compound & space group & system & theory & remark & result \\
\hline
BaCu₂GeS₄ & P3₁21 & O_S (site 1 of 2), 1 out of 36 & r²SCAN & doubtful: the result may have an error that comes from the set-up or the analysis & mean distance from the doped site to its 3 nearest neighbours 2.300 Å \\
orthorhombic ruthenium diboride & - & Ga_B, doped with 25% gallium & r²SCAN & doubtful & mean distance from the doped site to its 3 nearest neighbours 2.264 Å \\
GaMgZn & P6̄m2 & Li_Zn, 1 out of 12 & r²SCAN & doubtful: the cell's symmetry or starting geometry may have kept it from a lower structure & mean distance from the doped site to its 3 nearest neighbours 2.486 Å \\
arsenic pentaselenide (As₂Se₅) & Fdd2 & P_As, 1 out of 12 & PBEsol & - & mean distance from the doped site to its 3 nearest neighbours 2.282 Å \\
HfS₂Se₂V & - & Sb_Se (next to 2 Hf and 1 V) in a sheet, 1 out of 12 & PBEsol & doubtful: a label or description may not fit the structure that was computed & mean distance from the doped site to its 3 nearest neighbours 2.839 Å \\
HfS₂TaTe₂ & P3m1 & F_S (next to 3 Ta), 1 out of 8 & r2SCAN+D3(BJ) & doubtful: a reported test of magnetic order or of stability may not show what is said of it & mean distance from the doped site to its 3 nearest neighbours 2.561 Å \\
Ti2Sn3S6Se4 & P3m1 & Bi substituting for Se (site 1 of 4), 1 in 12 & r2SCAN+D3(BJ) & doubtful: a label or description may not fit the structure that was computed & mean distance from the doped site to its 3 nearest neighbours 2.846 Å \\
Ge₂O₆TiZr & R3m & Ga_Ge (site 2 of 2), 1 out of 6 & HSE06 & doubtful: two programs disagree under PBEsol & mean distance from the doped site to its 3 nearest neighbours 1.934 Å \\
BaGe3Se4 & Pm & Te substituting for Se (site 4 of 4), 1 in 16 & PBEsol & doubtful: the cells may differ in a second way, such as a distortion that only some of them made, so their differences needn't come from the stated change & mean distance from the doped site to its 3 nearest neighbours 2.811 Å; change in volume per atom 2.091 % \\
thallium tin trichloride (TlSnCl₃) & R3̄ & Ga_Sn, 1 out of 6 & rVV10 & - & mean distance from the doped site to its 3 nearest neighbours 2.512 Å; change in volume per atom 2.764 % \\
ytterbium diboride (YbB₂) & P6/mmm & O_B, 1 out of 36 & r²SCAN & doubtful: the result may have an error that comes from the set-up or the analysis & mean distance from the doped site to its 3 nearest neighbours 2.128 Å \\
2H ε-gallium(II) selenide & - & C_Se (site 1 of 2), 1 out of 16 & r2SCAN+D3(BJ) & doubtful & mean distance from the doped site to its 3 nearest neighbours 1.962 Å \\